Calculations on the (211) surface of magnesium telluride (MgTe) [F-43m, No. 216] with r2SCAN+rVV10 yield a γ_surf of 0.63 J m-2.
With r2SCAN, we obtain for the (10-1) surface of monoclinic strontium zinc tungstate (remark: perhaps lowered by a distortion) a γ_surf of 1.07 J m-2.
With r2SCAN+rVV10, we obtain for the (103) surface of Al1 In1 Mg1 Te4 [I-4, No. 82] a γ_surf of 0.54 J m-2.
With r2SCAN, we obtain for the (112) surface of B1 Co1 Ta1 [Pnma, No. 62] a γ_surf of 3.07 J m-2.
Calculations on the (21-30) surface of ArXe35 [P-6m2] with r2SCAN+rVV10 yield a γ_surf of 0.07 J m-2.
Calculations on the (110) surface of InAlS2 [I4/mcm] with r2SCAN+rVV10 yield a γ_surf of 0.22 J m-2.
With r2SCAN, we obtain for the (021) surface of Ge2 Na1 O5 Rb1 [P21/c, No. 14] a γ_surf of 0.67 J m-2.
Calculations on the (101) surface of Ir1 Si1 Te1 [Fdd2, No. 43] with r2SCAN+rVV10 (remark: may be polar) yield a γ_surf of 1.38 J m-2.
Calculations on the (10-10) surface of Ge1 N2 Ti3 [P63/mmc, No. 194] with r2SCAN yield a γ_surf of 1.60 J m-2.
With r2SCAN, we obtain for the (111) surface of Zn19Hf20N40 [Cm] (remark: may be polar) a γ_surf of 1.66 J m-2.
Calculations on the (121) surface of Ba1 Hf1 Se3 [Pnma, No. 62] with r2SCAN+rVV10 yield a γ_surf of 0.70 J m-2.
Calculations on the (112) surface of HfTaSi [I4/mmm] with r2SCAN yield a γ_surf of 2.21 J m-2.
Calculations on the (30-4) surface of Al4 Ga1 N5 [P21, No. 4] with r2SCAN+rVV10 yield a γ_surf of 2.62 J m-2.
With r2SCAN, we obtain for the (11-21) surface of Sr9Lu3ScGa2O18 [P-3] (remark: may be polar) a γ_surf of 1.31 J m-2.
Calculations on the (110) surface of Hg1 Nb1 O3 [Pm-3m, No. 221] with r2SCAN (remark: perhaps lowered by a distortion) yield a γ_surf of 0.27 J m-2.
With r2SCAN, we obtain for the (100) surface of Li3IrH6 [Im-3m] (another cut) (remark: may be polar) a γ_surf of 0.75 J m-2.